Task: estimate the r2SCAN with independent particles and HSE06's gap, at 589 nm result for orthorhombic CdTiO3 (Pnma) (gap: HSE06, wavelength: 589, thickness: 500).
Answer: refractive index n at 589 nm (below the direct band gap) 2.47 and birefringence at 589 nm (if below the direct band gap) 0.022